Relaxed structures from a DFT study of a Si vacancy near the interface of SiO2 on 4H-SiC(11-20)

They can include metastable forms and reference structures, such as a clean host or a free molecule. Learned potentials proposed many of the starting structures, and made any amorphous part.

A periodic cell (C80H4O57Si105, charge +2), relaxed in HSE06:
246
Lattice="10.6618 0 0 0 10.0772 0 0.455 0.5969 26.1351" pbc="T T T"
C 8.101 2.119 0.546
Si 2.797 0.149 0.623
C 2.819 2.076 0.597
C 6.408 9.523 0.626
Si 8.109 0.216 0.734
Si 4.567 5.188 0.736
C 4.538 7.076 0.66
Si 6.333 7.623 0.675
Si 1.016 2.639 0.773
Si 6.326 2.73 0.784
C 0.928 4.536 0.8
C 6.331 4.599 0.845
Si 9.917 5.358 0.808
C 10.04 7.227 0.767
C 1.075 9.519 0.769
Si 1.166 7.675 0.91
Si 9.012 2.737 2.149
Si 0.119 0.18 2.236
Si 5.439 0.155 2.17
Si 3.689 2.672 2.192
C 7.258 7.116 2.244
C 3.666 9.622 2.206
C 5.453 2.043 2.274
C 0.111 2.063 2.272
C 3.676 4.557 2.259
C 9.018 4.628 2.291
Si 1.904 5.168 2.303
Si 7.242 5.233 2.329
Si 3.71 7.719 2.253
Si 9.034 7.78 2.251
C 9.006 9.666 2.25
C 1.975 7.039 2.395
C 8.122 2.1 3.736
C 6.345 9.628 3.744
Si 2.79 0.178 3.752
Si 8.115 0.208 3.768
C 2.783 2.07 3.753
Si 1.002 2.691 3.798
Si 6.34 2.694 3.791
C 1.006 4.573 3.837
C 6.337 4.584 3.837
Si 4.567 5.211 3.792
Si 9.901 5.226 3.818
C 4.6 7.111 3.791
C 9.903 7.127 3.807
Si 1.024 7.732 3.836
Si 6.366 7.744 3.779
C 1.017 9.621 3.782
Si 0.119 0.184 5.313
Si 5.449 0.183 5.291
C 0.113 2.075 5.339
C 5.448 2.076 5.332
Si 3.671 2.699 5.295
Si 9.003 2.71 5.294
C 3.675 4.59 5.337
C 9.005 4.597 5.348
Si 1.901 5.22 5.347
Si 7.23 5.225 5.348
C 7.239 7.122 5.339
Si 3.685 7.74 5.315
Si 9.009 7.751 5.327
C 3.675 9.629 5.309
C 8.999 9.641 5.318
C 1.909 7.115 5.37
Si 2.781 0.189 6.839
Si 8.11 0.194 6.842
C 2.778 2.083 6.848
C 8.107 2.087 6.848
Si 1.001 2.707 6.863
Si 6.332 2.708 6.856
C 1.008 4.596 6.89
C 6.338 4.598 6.891
Si 4.564 5.227 6.862
Si 9.896 5.231 6.862
C 4.569 7.122 6.867
C 9.897 7.127 6.877
Si 1.012 7.749 6.878
Si 6.341 7.75 6.859
C 1.004 9.636 6.868
C 6.334 9.638 6.854
Si 5.437 0.196 8.381
Si 10.77 0.197 8.391
C 5.436 2.091 8.408
C 10.766 2.09 8.418
Si 3.659 2.711 8.376
Si 8.993 2.715 8.376
C 3.674 4.6 8.413
C 9.004 4.603 8.402
Si 1.902 5.232 8.407
Si 7.23 5.237 8.406
C 1.901 7.128 8.425
C 7.231 7.132 8.424
Si 3.674 7.752 8.384
Si 9.007 7.757 8.395
C 3.664 9.64 8.398
C 8.993 9.643 8.396
C 2.759 2.089 9.918
C 8.088 2.092 9.925
Si 0.986 2.718 9.947
Si 6.319 2.722 9.929
Si 4.561 5.237 9.936
Si 9.908 5.237 9.906
C 4.565 7.129 9.934
C 9.901 7.131 9.947
Si 1.012 7.76 9.941
Si 6.333 7.766 9.936
C 6.318 9.651 9.949
Si 2.765 10.272 9.921
Si 8.097 10.276 9.912
C 1.019 4.605 9.961
C 6.338 4.614 9.969
C 0.989 9.65 9.95
Si 3.626 2.719 11.434
Si 8.965 2.716 11.44
C 9.012 4.606 11.431
Si 3.675 7.747 11.445
C 5.401 2.115 11.48
C 10.732 2.111 11.524
C 3.692 4.604 11.501
Si 1.901 5.242 11.493
Si 7.263 5.246 11.462
C 1.896 7.136 11.5
C 7.255 7.152 11.526
Si 9.028 7.774 11.461
C 3.648 9.635 11.483
C 8.979 9.651 11.464
Si 5.402 10.297 11.461
Si 10.756 10.29 11.474
C 2.688 2.064 12.918
Si 9.876 5.249 12.937
C 8.015 2.058 12.977
Si 6.257 2.665 13.035
C 4.651 7.071 12.953
C 9.877 7.137 13.049
Si 1.039 7.782 13.04
Si 6.316 7.848 12.959
C 0.962 9.654 13.027
C 6.253 9.717 13.044
Si 2.731 10.268 13.002
Si 8.048 10.259 12.967
Si 0.965 2.759 13.061
C 6.467 4.608 13.084
C 1.017 4.657 13.065
Si 4.58 5.191 13.051
C 7.292 4.732 14.292
Si 3.483 2.637 14.435
Si 8.9 2.686 14.421
C 8.775 4.639 14.376
Si 3.846 7.756 14.428
O 7.173 7.495 14.547
Si 8.952 7.776 14.525
C 3.701 9.614 14.533
C 8.932 9.603 14.475
Si 10.661 10.249 14.516
C 10.663 2.087 14.601
C 5.321 2.251 14.648
C 3.67 4.526 14.596
Si 1.9 5.385 14.616
C 2.063 7.261 14.558
Si 5.406 10.407 14.652
O 6.655 4.715 15.435
H 8.449 9.994 15.377
H 2.783 2.149 15.644
Si 5.135 3.952 15.68
O 0.706 5.162 15.714
O 4.836 7.321 15.711
O 3.033 9.526 15.832
O 8.373 2.338 15.939
Si 9.761 5.334 15.884
O 9.387 6.929 15.854
O 0.512 9.485 15.861
O 6.182 9.611 15.883
O 10.912 2.488 15.985
Si 6.262 8 16.038
Si 1.759 8.458 15.986
Si 9.588 2.814 16.948
O 4.827 4.127 17.224
O 9.418 4.433 17.174
O 1.652 7.621 17.334
O 7.028 7.53 17.353
O 9.591 2.085 18.333
Si 4.701 4.112 18.859
Si 1.757 7.757 18.947
Si 7.233 8.086 18.927
O 8.655 8.856 18.979
O 5.886 8.957 19.1
O 3.336 7.999 19.191
O 4.05 2.722 19.251
O 6.207 4.235 19.387
O 0.664 8.868 19.363
O 3.777 5.265 19.49
O 3.794 10.379 19.584
O 1.451 6.389 19.745
Si 4.447 8.963 19.849
Si 9.356 2.112 19.941
Si 9.884 9.196 20.02
O 7.272 7.005 20.105
Si 3.357 1.67 20.24
O 1.762 1.867 20.244
O 7.819 2.404 20.277
O 9.774 0.659 20.428
Si 2.609 5.605 20.583
O 10.276 3.211 20.665
Si 6.922 3.659 20.727
O 1.961 4.286 21.22
Si 1.089 2.934 21.26
O 7.8 4.838 21.36
O 9.763 8.426 21.413
O 4.647 8.612 21.401
Si 7.254 6.33 21.593
O 3.779 1.731 21.785
O 5.815 3.255 21.798
O 3.175 6.486 21.816
O 5.745 6.361 22.167
Si 4.457 7.317 22.358
Si 5.018 2.19 22.698
O 8.177 7.003 22.721
O 1.054 2.353 22.772
Si 9.025 8.366 22.844
O 5.935 0.922 23.015
O 8.014 9.577 23.155
O 4.324 7.827 23.882
Si 7.22 0.659 23.958
O 8.097 2.023 23.967
O 10.16 8.289 23.993
O 4.507 2.876 24.05
O 10.043 3.771 24.056
Si 0.867 3.155 24.165
O 2.226 4.047 24.36
O 7.595 4.556 24.471
Si 8.657 3.307 24.776
Si 3.635 3.666 25.138
Si 3.937 8.327 25.369
Si 10.301 8.984 25.436
O 6.484 10.47 25.407
Si 7.769 5.787 25.539
O 7.448 7.407 25.492
O 3.859 9.965 25.487
O 0.769 2.463 25.633
O 4.328 5.082 25.553
O 0.958 9.961 25.567
O 9.139 10.108 25.553
O 9.377 5.639 25.711
O 2.453 7.735 25.728
H 6.008 2.886 25.757
H 1.906 5.534 26.064

A periodic cell (C160H8O114Si211, charge +2), relaxed in HSE06:
493
Lattice="10.6618 10.0772 0 -10.6618 10.0772 0 0.455 0.5969 26.1351" pbc="T T T"
C -2.555 12.188 0.543
C 8.108 12.187 0.543
C 4.547 7.068 0.649
C -4.246 9.516 0.622
C 6.418 9.513 0.62
Si -7.86 10.228 0.636
Si 2.804 10.214 0.616
C 2.831 12.143 0.592
C -7.837 12.151 0.597
Si 4.575 5.181 0.732
C -6.111 7.071 0.674
Si -4.319 7.616 0.678
Si 6.341 7.614 0.668
Si -2.544 10.283 0.731
Si 8.118 10.283 0.73
Si 4.573 15.26 0.737
Si 1.023 2.632 0.772
C 0.934 4.527 0.796
C -4.325 4.591 0.84
Si -0.74 5.348 0.806
C -0.614 7.216 0.758
C -9.58 9.514 0.769
C 1.081 9.506 0.756
Si 1.028 12.707 0.776
Si -4.329 12.799 0.782
Si 6.334 12.799 0.783
C 0.939 14.604 0.793
C -4.322 14.668 0.838
Si -0.735 15.427 0.802
C -0.609 17.297 0.757
Si 1.174 7.662 0.9
Si 1.177 17.746 0.91
Si -1.642 2.726 2.148
Si -1.639 12.803 2.145
Si 0.126 0.17 2.236
C -3.392 7.106 2.239
C 7.269 7.105 2.233
Si 3.719 7.707 2.245
Si -1.616 7.769 2.247
C -6.987 9.614 2.209
C 3.675 9.61 2.196
C -1.646 9.655 2.243
C 9.014 9.656 2.244
Si -5.213 10.223 2.169
Si 0.129 10.244 2.229
Si 5.449 10.221 2.165
Si -6.965 12.742 2.192
Si 3.699 12.738 2.19
Si -1.616 17.847 2.244
C 0.118 2.053 2.268
C 3.685 4.548 2.252
C -1.636 4.617 2.287
Si -3.412 5.222 2.325
Si 1.912 5.158 2.299
Si -6.942 7.71 2.261
C -5.201 12.111 2.269
C 0.122 12.129 2.269
C 5.463 12.109 2.27
C 3.685 14.623 2.255
C -1.633 14.695 2.283
Si 1.914 15.235 2.299
Si -3.41 15.299 2.322
C 1.985 7.028 2.384
C 1.985 17.106 2.391
C -4.306 9.616 3.736
C 6.355 9.615 3.734
Si 2.8 10.241 3.747
C -7.87 12.136 3.748
C 2.794 12.133 3.747
C -2.529 12.164 3.728
C 8.132 12.165 3.732
Si 1.011 2.679 3.798
C -4.314 4.571 3.829
C 1.016 4.56 3.831
Si -0.752 5.213 3.817
Si 4.577 5.199 3.787
C -6.05 7.098 3.789
C -0.746 7.114 3.797
C 4.611 7.098 3.779
Si -4.284 7.731 3.776
Si 1.036 7.718 3.829
Si 6.378 7.731 3.771
C -9.635 9.609 3.777
C 1.028 9.607 3.772
Si -7.863 10.244 3.755
Si -2.536 10.271 3.765
Si 8.125 10.273 3.766
Si -4.312 12.758 3.787
Si 1.013 12.755 3.797
Si 6.35 12.758 3.79
C -4.314 14.648 3.827
C 1.017 14.637 3.829
Si -0.75 15.29 3.812
Si 4.577 15.275 3.791
C -0.747 17.191 3.796
Si 1.035 17.797 3.834
Si 0.13 0.171 5.312
C 0.125 2.061 5.333
Si -1.648 2.696 5.296
C -1.645 4.582 5.344
C 3.686 4.575 5.326
Si -3.421 5.21 5.345
Si 1.912 5.205 5.345
C -3.41 7.106 5.325
C 7.252 7.106 5.324
Si -6.964 7.725 5.316
Si -1.64 7.735 5.323
Si 3.698 7.725 5.307
C -6.976 9.614 5.303
C -1.65 9.626 5.308
C 3.687 9.614 5.297
C 9.011 9.627 5.31
Si -5.201 10.245 5.289
Si 0.131 10.245 5.309
Si 5.461 10.246 5.286
C -5.202 12.138 5.322
C 0.126 12.136 5.331
C 5.461 12.138 5.325
Si -6.98 12.762 5.293
Si -1.647 12.771 5.29
Si 3.683 12.761 5.294
C -1.645 14.658 5.336
C 3.686 14.651 5.329
Si -3.42 15.287 5.341
Si 1.913 15.281 5.342
Si -1.64 17.814 5.321
C 1.922 7.1 5.358
C 1.921 17.177 5.362
C 4.584 7.105 6.85
Si 6.355 7.734 6.848
C -4.315 9.62 6.842
C 6.348 9.62 6.84
Si -7.868 10.249 6.838
Si 2.794 10.248 6.834
Si -2.539 10.252 6.84
Si 8.123 10.257 6.84
C -7.872 12.144 6.838
C -2.541 12.146 6.838
C 2.792 12.142 6.84
C 8.121 12.149 6.845
Si 1.013 2.691 6.863
C -4.311 4.58 6.88
C 1.021 4.579 6.883
Si -0.754 5.214 6.868
Si 4.576 5.21 6.854
C -6.08 7.104 6.856
C -0.75 7.109 6.865
Si -4.306 7.731 6.851
Si 1.026 7.73 6.871
C -9.645 9.621 6.859
C 1.018 9.618 6.856
Si -4.317 12.767 6.852
Si 1.015 12.766 6.86
Si 6.345 12.769 6.858
C -4.312 14.657 6.877
C 1.02 14.655 6.877
Si -0.752 15.291 6.854
Si 4.577 15.287 6.86
C -0.751 17.188 6.864
Si 1.026 17.81 6.874
C 0.119 2.074 8.412
Si -1.655 2.7 8.384
C -1.644 4.586 8.405
C 3.689 4.581 8.398
Si -3.422 5.217 8.405
Si 1.913 5.213 8.408
C -3.418 7.112 8.397
C 1.919 7.109 8.409
C 7.249 7.111 8.402
Si -6.973 7.731 8.382
Si -1.641 7.733 8.391
Si 3.691 7.732 8.373
C -6.984 9.62 8.386
C -1.654 9.622 8.385
C 3.68 9.62 8.383
C 9.009 9.627 8.387
Si -5.209 10.251 8.379
Si 0.123 10.252 8.387
Si 5.454 10.255 8.373
Si 10.786 10.259 8.389
C -5.211 12.148 8.395
C 0.12 12.146 8.408
C 5.452 12.148 8.402
Si -6.987 12.769 8.37
Si -1.653 12.77 8.372
Si 3.674 12.769 8.376
C -1.645 14.66 8.385
C 3.685 14.657 8.401
Si -3.416 15.292 8.394
Si 1.914 15.29 8.4
C 1.913 17.187 8.412
Si -1.64 17.818 8.386
Si 1.004 2.7 9.948
C -4.314 4.591 9.949
Si -0.748 5.218 9.929
Si 4.585 5.213 9.921
C -6.086 7.108 9.918
C -0.741 7.11 9.93
C 4.592 7.106 9.909
Si -4.308 7.736 9.925
Si 1.03 7.735 9.933
Si 6.356 7.745 9.917
C -9.658 9.633 9.939
C -4.329 9.628 9.932
C 1.007 9.627 9.935
C 6.34 9.629 9.926
Si -2.55 10.247 9.912
Si -7.879 10.251 9.917
Si 2.782 10.25 9.913
Si 8.116 10.265 9.91
C -7.884 12.145 9.904
C -2.555 12.143 9.913
C 2.777 12.143 9.911
C 8.109 12.156 9.93
Si -4.323 12.771 9.923
Si 1.003 12.772 9.944
Si 6.333 12.781 9.938
C -4.303 14.664 9.948
C 1.023 14.66 9.939
Si -0.741 15.293 9.893
Si 4.57 15.292 9.936
C -0.748 17.19 9.931
Si 1.025 17.819 9.934
C 1.034 4.586 9.959
Si -6.976 7.724 11.442
Si 3.705 7.724 11.423
Si 5.425 10.279 11.44
Si -7.009 12.766 11.422
Si -1.676 12.76 11.434
Si 3.648 12.775 11.438
C -1.629 14.653 11.412
Si -3.372 15.289 11.442
Si -1.616 17.837 11.45
C 0.098 2.095 11.515
Si -1.672 2.713 11.459
C -1.639 4.597 11.465
C 3.727 4.573 11.475
Si -3.423 5.23 11.477
Si 1.938 5.218 11.489
C -3.397 7.13 11.464
C 1.938 7.112 11.472
C 7.282 7.114 11.493
Si -1.618 7.739 11.46
C -6.999 9.614 11.466
C -1.664 9.623 11.451
C 3.673 9.612 11.463
C 8.997 9.639 11.456
Si -5.234 10.257 11.464
Si 0.11 10.261 11.467
Si 10.775 10.276 11.471
C -5.236 12.16 11.466
C 0.09 12.161 11.512
C 5.427 12.164 11.487
C 3.671 14.658 11.48
Si 1.903 15.299 11.473
C 1.898 17.193 11.48
C 4.684 7.029 12.918
C -6.033 7.066 12.923
Si 6.347 7.805 12.921
C -7.942 12.113 12.9
C 2.709 12.128 12.918
Si -0.77 15.302 12.92
C -4.312 4.6 13.032
Si -0.718 5.245 12.974
Si 4.626 5.15 13.02
C -0.707 7.125 13.006
Si -4.298 7.769 12.977
Si 1.072 7.754 13.011
C 0.992 9.632 13.006
C -4.387 9.678 13.03
C 6.293 9.658 12.989
Si -7.909 10.241 12.993
Si -2.591 10.205 12.976
Si 2.751 10.248 12.986
Si 8.07 10.271 12.966
C -2.619 12.096 12.966
C 8.063 12.153 12.995
Si -4.376 12.692 13.029
Si 6.308 12.801 13.035
C 1.022 14.714 13.043
Si 4.561 15.264 13.027
C -0.775 17.192 13.032
Si 1.053 17.838 13.03
C 0.977 19.708 13.017
Si 0.999 2.734 13.061
C 1.085 4.631 13.061
Si 0.991 12.816 13.051
C -4.161 14.648 13.061
C -3.341 14.776 14.27
Si -1.701 2.758 14.442
Si -6.809 7.734 14.419
Si 3.864 7.694 14.393
Si -7.136 12.673 14.416
Si -1.737 12.725 14.408
Si 3.532 12.701 14.442
C -1.865 14.686 14.357
C -1.637 4.635 14.482
Si -3.397 5.328 14.508
C -3.41 7.191 14.517
C 2.091 7.22 14.532
O 7.195 7.453 14.52
Si -1.643 7.709 14.528
C 3.719 9.533 14.481
C -6.958 9.595 14.525
C -1.677 9.567 14.465
C 8.944 9.585 14.463
Si 0.028 10.228 14.499
Si 10.677 10.229 14.512
C 2.06 17.315 14.546
Si -1.692 17.837 14.509
C 0.042 2.048 14.592
C 3.741 4.49 14.561
Si 1.998 5.341 14.603
Si 5.417 10.284 14.557
C 0.028 12.146 14.589
C 5.327 12.165 14.558
C -5.303 12.278 14.645
C 3.658 14.601 14.615
Si 1.907 15.437 14.596
Si -5.22 10.329 14.656
H -2.177 9.933 15.369
H 8.468 9.985 15.365
O -3.976 14.758 15.417
H -7.849 12.217 15.628
H 2.853 12.156 15.635
O 4.86 7.254 15.678
Si -5.486 13.982 15.655
O 0.708 15.213 15.695
O 0.968 5.074 15.826
O -0.949 6.941 15.845
O -5.913 7.327 15.753
O -7.663 9.536 15.806
O 0.592 9.508 15.846
O 3.101 9.457 15.805
O 6.19 9.553 15.832
O -1.274 16.98 15.839
O -4.27 5.037 15.854
Si -0.643 5.332 15.914
O -4.46 9.517 15.866
O -2.264 12.391 15.931
O 5.441 12.797 15.857
Si -0.892 15.387 15.863
O 0.493 19.508 15.857
O 0.32 2.451 15.972
Si -4.37 7.864 15.992
Si 6.277 7.95 16.002
Si 1.791 8.428 15.954
O 8.442 12.436 15.959
O 0.277 12.543 15.979
Si 4.953 14.385 16.004
Si 1.761 18.506 15.977
Si -0.987 2.828 16.938
Si -1.047 12.87 16.933
O -1.059 4.444 17.211
O -5.814 14.175 17.201
O -1.231 14.488 17.161
O 7.028 7.514 17.343
O 1.684 7.636 17.332
O 1.638 17.679 17.343
O -3.717 7.505 17.43
O 4.345 14.695 17.447
O -0.978 2.083 18.326
O -1.043 12.154 18.332
Si -5.972 14.192 18.827
Si 1.739 7.797 18.936
Si -3.494 8.103 18.937
Si 7.232 8.094 18.902
O -2.051 8.846 18.993
O 8.649 8.874 18.964
Si 4.556 14.358 19.01
Si 1.746 17.841 18.951
O 5.881 8.957 19.09
O -7.334 7.991 19.184
O 3.302 8.087 19.223
O -4.798 9.035 19.164
O -6.584 12.792 19.256
O 3.927 12.928 19.305
O 3.736 5.259 19.439
O 0.621 8.885 19.352
O 6.126 14.342 19.355
O -4.483 14.365 19.392
O 0.66 18.975 19.351
O -6.955 10.369 19.606
O 3.862 10.472 19.603
O 1.444 6.43 19.744
Si 4.451 9.022 19.849
O 1.418 16.519 19.831
Si -1.299 2.139 19.907
Si -6.252 8.973 19.86
Si -1.339 12.172 19.926
O 3.797 15.433 19.914
Si -0.825 9.182 20.017
Si -0.785 19.302 20.002
O 7.291 7.018 20.088
O -3.475 7.052 20.149
O 1.752 1.925 20.232
Si -7.322 11.764 20.236
O -2.882 12.492 20.217
O 7.818 12.54 20.174
Si 3.33 11.806 20.266
O 1.728 11.969 20.289
O -0.949 10.72 20.442
O 9.737 10.759 20.433
Si 2.6 5.629 20.557
O -0.41 3.231 20.688
O -0.449 13.26 20.702
Si -3.755 13.751 20.703
Si 6.891 13.758 20.66
Si 2.488 15.758 20.799
O 1.937 4.332 21.227
Si 1.074 2.974 21.258
O -2.928 4.861 21.342
Si 1.022 13.01 21.308
O -2.862 14.917 21.344
O -0.924 8.401 21.412
O -6.088 8.609 21.418
O 4.656 8.65 21.401
O 1.801 14.421 21.357
O -0.896 18.526 21.397
Si -3.493 6.342 21.606
Si -3.392 16.417 21.57
O 3.201 6.501 21.781
O -6.891 11.826 21.782
O 3.743 11.839 21.821
O -4.842 13.339 21.794
O 5.824 13.291 21.75
O 3.008 16.659 22.042
O -5.006 6.35 22.186
O 5.763 6.388 22.15
Si 4.471 7.339 22.334
Si -6.265 7.343 22.408
O -2.555 7.005 22.736
Si -5.646 12.276 22.687
Si 5.022 12.272 22.689
O -2.461 17.077 22.703
O 1.063 2.371 22.764
Si -1.668 8.347 22.839
O 1.014 12.377 22.802
Si -1.627 18.449 22.828
O -4.732 11.007 23.011
O 5.925 10.995 23.015
O -2.655 9.578 23.153
O 8.009 9.569 23.153
O 4.33 7.826 23.868
O -6.27 7.88 23.924
O -0.529 8.266 23.989
Si -3.447 10.737 23.952
Si 7.216 10.731 23.951
O -2.562 12.097 23.962
O 8.098 12.092 23.963
O -6.151 12.957 24.046
O 4.549 12.981 24.047
O -0.493 18.373 23.98
O -0.617 3.765 24.058
O -0.611 13.847 24.073
Si 0.873 3.157 24.163
Si 0.866 13.207 24.18
O 2.23 4.05 24.363
O 2.233 14.088 24.358
O -3.062 4.548 24.468
O -3.059 14.628 24.465
Si -2.004 3.298 24.773
Si -2.003 13.377 24.776
Si 3.639 3.663 25.137
Si 3.648 13.735 25.136
Si -6.704 8.342 25.398
Si 3.945 8.318 25.358
Si -0.362 8.969 25.426
O -4.171 10.468 25.405
O 6.489 10.462 25.403
Si -0.349 19.057 25.428
O 4.335 5.078 25.549
Si -2.888 5.78 25.535
O -3.209 7.4 25.493
O 7.452 7.401 25.481
O -6.788 9.978 25.504
O 3.866 9.956 25.477
O -1.515 10.101 25.548
O 9.15 10.102 25.549
Si -2.886 15.859 25.533
O 0.779 2.458 25.627
O 0.963 9.944 25.553
O 0.769 12.523 25.648
O 4.323 15.16 25.555
O 0.97 20.034 25.565
O -1.28 5.631 25.708
O 2.462 7.724 25.717
O -1.278 15.717 25.706
O 2.471 17.818 25.729
H -4.647 12.96 25.751
H 6.016 12.957 25.755
H 1.912 5.525 26.061
H 1.919 15.601 26.057
